DFT results

At the PBEsol level, tetragonal Cs$_{2}$GeF$_{2}$Cl$_{4}$ in I4/mmm (+1% biaxial strain in the (001) plane) shows a static ε$_{r}$ of 6.7.
According to PBEsol, BaHfN2 in I-42d has a static ε$_{r}$ of 16.1.
At the PBEsol level, monoclinic Mg$_{4}$NbPN$_{6}$ in Cm shows a static ε$_{r}$ of 10.1.
According to r²SCAN+D4, BaZnS2O8 in R-3 has a static ε$_{r}$ of 8.5.
According to PBEsol, rhombohedral Cs$_{2}$Rb$_{2}$CdP$_{2}$ in R-3m (remark: doubtful) has a static ε$_{r}$ of 8.8.
According to r2SCAN, K2PtS2 in Immm (+3% biaxial strain in the (010) plane) has a static ε$_{r}$ of 9.3.
According to r²SCAN+D4, monoclinic Cs$_{2}$SiS$_{3}$ in C2/m has a static ε$_{r}$ of 6.9.
According to r2SCAN, scheelite CaWO$_{4}$ (+2.25% shear strain between [001] and [110]) has a static ε$_{r}$ of 10.4. In the lab, unstrained CaWO4 (I41/a) shows a static permittivity of 10 (ceramic, microwave frequency).
According to PBEsol, monoclinic Li$_{2}$In$_{2}$S$_{3}$Se in C2 has a static ε$_{r}$ of 8.4.
According to r2SCAN, Be2Zn4S2TeSe3 in C2 has a static ε$_{r}$ of 9.3.
According to PBEsol, trigonal Sc$_{2}$O$_{2}$S in P-3m1 has a static ε$_{r}$ of 18.3.
According to r2SCAN, Zn5S3SeTe in Imm2 has a static ε$_{r}$ of 9.4.
At the PBEsol level, tetragonal ordered MgS$_{0.5}$Se$_{0.5}$ in I-42d shows a static ε$_{r}$ of 7.0.
According to r2SCAN, trigonal SrSbBiO$_{6}$ in P312 (-3% uniaxial strain along [11-20]) has a static ε$_{r}$ of 9.7.
According to PBEsol, orthorhombic Mg$_{2}$CdSe$_{3}$ in Cmc2$_{1}$ has a static ε$_{r}$ of 8.2.
According to PBEsol, MgCd3Te4 in Amm2 (remark: doubtful) has a static ε$_{r}$ of 10.6.
At the PBEsol level, monoclinic KNa$_{2}$TlBrCl$_{3}$ in Pm shows a static ε$_{r}$ of 9.1.
According to PBEsol, orthorhombic Al$_{2}$O$_{3}$ in Pnma (remark: doubtful: the cells may differ in a second way, such as a distortion that only some of them made, so their differences needn't come from the stated change) has a static ε$_{r}$ of 6.6. Experiment gives Al2O3 (R-3c) a static permittivity of 10 (substrate, at 10 GHz).
At the PBEsol level, rhombohedral Ca$_{2}$AuO$_{2}$Br in R-3m (-3% biaxial strain in the (0001) plane) shows a static ε$_{r}$ of 8.8.
According to LDA, double perovskite Ba$_{2}$ScSbO$_{6}$ has a static ε$_{r}$ of 20.9. Experiment gives Ba2ScSbO6 (tetragonal) a static permittivity of 24.3 (at 1 MHz).
According to PBEsol, MgInAlTe4 in I-4 has a static ε$_{r}$ of 11.1.
At the r²SCAN+D3(BJ) level, tetragonal K$_{2}$Li$_{2}$SeTe in P4mm (+2.4% uniaxial strain along [110]) shows a static ε$_{r}$ of 8.0.
At the PBEsol level, tetragonal ordered Ga$_{0.2}$Al$_{0.8}$P in I-4 (+1% biaxial strain in the (110) plane, other dimensions held) shows a static ε$_{r}$ of 11.1.
According to PBEsol, monoclinic Ca$_{2}$Al$_{3}$GaTe$_{8}$ in Pm (remark: doubtful) has a static ε$_{r}$ of 14.8.